compound  system  theory  remark  change in ionisation energy from the bare film (from the bulk band edge, mean of both faces) [eV]
a free-standing (101) film of 8 cation layers cut from polar orthorhombic (Pca21) HfO2  polar axis c, with 1 × (F⁻ added on the positive face and H⁺ added on the negative face) per 36 Å² cell  HSE06 on r²SCAN+rVV10 geometries  not checked against measurements; the bare film is only metastable; sensitive to the arrangement of H  -0.19
slab model of the tetragonal Hf0.5Zr0.5O2 (001) surface (P42/nmc, free-standing, 6 cation layers)  indexed on a 3.6 × 3.6 × 5.2 Å cell, Hf and Zr in alternate planes, with 2 NH3 taken up on each face per 26 Å² cell  r²SCAN+rVV10  not checked against measurements; the bare film is only metastable; it may have no barrier to the lower form; sensitive to the arrangement of H; only metastable  -3.54